First-principles data

Task: estimate the r2SCAN+D3(BJ) result for the point defect Hf_La in rhombohedral Sr2LaRuO6 [R-3] (1 in every 4 substituted) (remark: not the ground state).
Answer: highest spin moment of any atom 1.634 μ_B

Q: What does PBEsol give for orthorhombic Al2InGaTe4 [I222]?
A: The atomic volume is 27.3 Å^3/atom.

Task: estimate the PBEsol result for the (100) surface of Sr2GaTaO6 [I4/m] (8.3 Å film).
Answer: E_vac − E_CBM 2.81 eV

Task: estimate the PBE+D3(BJ) result for the neutral point defect v_Au in orthorhombic AuCuO [Cmme] (24-atom host supercell).
Answer: calculated electronic gap between occupied and empty levels 0.000 eV

Q: What does PBE give for the (110) facet of cubic NiPdSi [F-43m] (film thickness 5.9 Å)?
A: The electron work function is 4.67 eV.

Q: What does HSEsol give for a (11-20) surface slab of ordered GaAs0.5Sb0.5 (thickness ≈ 8 Å, indexed as {110} in the underlying cubic cell, N substituted for the outermost As)?
A: The VBM depth below vacuum is 4.94 eV.

Q: What does r2SCAN give for the (100) facet of orthorhombic MgAlB4 [Immm] (film thickness 7.6 Å) (remark: doubtful)?
A: The electron work function is 4.73 eV.

Q: What does LDA give for the (11-20) facet of trigonal Ge2SbAuTe5 [P3m1] (film thickness 8.5 Å)?
A: The mean density of states in a window of roughly ±0.2 eV centred on EF is 0.431 states/eV per atom.

Task: estimate the GLLB-SC result for Sr2F3Cl [R3m].
Answer: calculated bandgap 10.66 eV

Task: estimate the PBEsol result for the (001) facet of monoclinic Al4GeO8 [C2/m] (film thickness 15.1 Å).
Answer: surface energy 1.66 J/m^2

Q: What does HSE06 give for the (11-20) facet of rhombohedral Al4P2AsSb [R3m] (film thickness 4.1 Å)?
A: The E_vac − E_CBM is 3.44 eV.

Task: estimate the HSE06@PBE result for the (110) surface of Pb2MgSeTe2 [I4mm] (9.4 Å film).
Answer: calculated bandgap 1.18 eV

Task: estimate the PBE result for monoclinic AlIn2Ga3P6 [Cm].
Answer: me* 0.14 m_e

Task: estimate the r2SCAN result for the (100) facet of tetragonal In3PAs2 [I-4m2] (film thickness 4.3 Å).
Answer: E_vac − E_CBM 3.52 eV

Experiment gives bulk BaO (Fm-3m) a band gap of 4.2 eV (single crystal).
Task: estimate the HSE06@PBE result for the (001) surface of rock-salt BaO [Fm-3m] (5.5 Å film).
Answer: calculated bandgap 3.11 eV

Q: What does RPBE give for a (001) surface slab of MnS (manganese monosulfide) (approximately 12 Å thick) (remark: not the ground state)?
A: The magnetic moment per atom is 2.11 μ_B/atom.